DFT results

According to r²SCAN+SOC, Ca substituting for Nb in ferroelectric LiNbO3 [R3c] (1 in 8) has a net μ$_{spin}$ per cell of 3 μB, a maximum local spin moment of 0.680 μB and a maximum magnitude of the site-projected orbital moment of 0.002 μB.

According to LDA, Se substituting for Br in a sheet of ScBr3 (4.17% Se) has a net μ$_{spin}$ per cell of 1 μB and a maximum local spin moment of 0.346 μB.

According to r²SCAN+D3(BJ), a $\mathrm{Ti_{Sc}}$ center (site 2 of 3) in Al1 In2 N6 Sc3 [No. 25] (sublattice concentration 1/12) (remark: doubtful: the moment doesn't fit the electron count, so bands are partly filled on this k-mesh) has a net μ$_{spin}$ per cell of 0.704 μB and a maximum local spin moment of 0.284 μB.

According to r²SCAN+D3(BJ), Na substituting for Mo in 2H-MoS2 [P63/mmc] (1 in 18) (remark: doubtful: the moment doesn't fit the electron count, so bands are partly filled on this k-mesh) has a net μ$_{spin}$ per cell of 1.13 μB and a maximum local spin moment of 0.145 μB.

At the WC level, a $\mathrm{B_{C}}$ center (site 2 of 4) in C4 N3 Na1 [No. 2] (12.5% B doping) (remark: doubtful) shows a net μ$_{spin}$ per cell of 0.155 μB and a maximum local spin moment of 0.076 μB.

According to BLYP, a $\mathrm{Cd_{Ni}}$ center in Ba3 Ni1 O4 [No. 167] (sublattice concentration 1/4) has a net μ$_{spin}$ per cell of 6 μB and a maximum local spin moment of 1.262 μB.

According to MS-B86bl, a $\mathrm{Ir_{Ta}}$ center in monoclinic InTaO$_4$ (sublattice concentration 1/4) has a net μ$_{spin}$ per cell of 2 μB and a maximum local spin moment of 1.079 μB.

At the TM level, Mn substituting for Mg in Mg2PN3 [Cmc21] (1 in 16) shows a net μ$_{spin}$ per cell of 5 μB and a maximum local spin moment of 4.262 μB.

At the r2SCAN level, a $\mathrm{V_{Br}}^{0}$ center in Br1 F2 Ge1 Tl1 [No. 2] (30 atoms/cell) shows a net μ$_{spin}$ per cell of 1 μB and a maximum local spin moment of 0.118 μB.

According to LMBJ, a $\mathrm{Bi_{Pb}}$ center (4-fold site) in Ba1 F5 I1 Pb2 [No. 129] (sublattice concentration 1/8) has a net μ$_{spin}$ per cell of 1 μB and a maximum local spin moment of 0.448 μB.

At the r2SCAN level, a $\mathrm{Br_{O}}$ center (site 4 of 4) in O4 Ti1 V1 [No. 11] (sublattice concentration 1/16) shows a net μ$_{spin}$ per cell of 5 μB and a maximum local spin moment of 1.453 μB.

At the r2SCAN level, a neutral tellurium antisite on the gold site in AuK₅O₂Te [P4/mmm] (36 atoms per supercell) shows a net μ$_{spin}$ per cell of 1 μB and a maximum local spin moment of 0.245 μB.

According to LDA, In substituting for Sr in double perovskite Sr2AlTaO6 [Fm-3m] (1 in 8) has a net μ$_{spin}$ per cell of 0.985 μB and a maximum local spin moment of 0.424 μB.

According to PBEsol, a $\mathrm{N_{O}}$ center in B1 Cl2 Cs1 O3 Zn2 [No. 155] (sublattice concentration 1/12) has a net μ$_{spin}$ per cell of 1 μB and a maximum local spin moment of 0.448 μB.

At the r²SCAN+rVV10 level, a $\mathrm{V_{Cl}}^{0}$ center (next to 1 Fr and 5 Tl) in Cl3 Fr1 Tl2 [No. 139] (30 atoms/cell) shows a net μ$_{spin}$ per cell of 1 μB and a maximum local spin moment of 0.223 μB.

According to WC, a neutral Mg vacancy (site 1 of 4) in Mg2CdZnO4 [Pm] (32-atom cell) has a net μ$_{spin}$ per cell of 2 μB and a maximum local spin moment of 0.542 μB.

According to PBEsol+D3(BJ), a $\mathrm{V_{Br}}^{0}$ center (site 2 of 2) in Br6 K2 Sn1 Sr1 [No. 146] (30 atoms/cell) has a net μ$_{spin}$ per cell of 1 μB and a maximum local spin moment of 0.714 μB.

At the BEEF-vdW level, a $\mathrm{H_{i}}^{0}$ center in As3 B1 Ga4 Sb2 [No. 160] (40 atoms/cell) (remark: doubtful) shows a net μ$_{spin}$ per cell of 0.477 μB and a maximum local spin moment of 0.115 μB.

At the r2SCAN level, a $\mathrm{Cu_{Fe}}^{0}$ center in Cu1 Fe2 Hf3 [No. 123] (24 atoms/cell) (remark: doubtful) shows a net μ$_{spin}$ per cell of 1.872 μB.

According to HSE06, In substituting for Zn in KZnSb [P-6m2] (1 in 8) (remark: doubtful) has a net μ$_{spin}$ per cell of 0.249 μB and a maximum local spin moment of 0.026 μB.

At the HSE06 level, a $\mathrm{S_{N}}$ center in Mn7 N2 Pd1 [No. 123] (sublattice concentration 1/8) (remark: doubtful) shows a net μ$_{spin}$ per cell of 107.7 μB.

According to HSE12s, a $\mathrm{Mo_{Zr}}$ center in ordered Zr$_{0.5}$Ti$_{0.5}$Se$_2$ [No. 10] (sublattice concentration 1/4) has a net μ$_{spin}$ per cell of 2.522 μB and a maximum local spin moment of 2.055 μB.

At the HSE06 level, a $\mathrm{Sn_{Sb}}$ center in K1 Li2 Sb1 [No. 160] (sublattice concentration 1/8) (remark: doubtful) shows a net μ$_{spin}$ per cell of 0.000 μB and a maximum local spin moment of 0.000 μB.

At the HSE06 level, a $\mathrm{Cd_{Al}}$ center in Al1 Bi1 O3 [No. 99] (sublattice concentration 1/8) (remark: doubtful) shows a net μ$_{spin}$ per cell of 0.000 μB and a maximum local spin moment of 0.000 μB.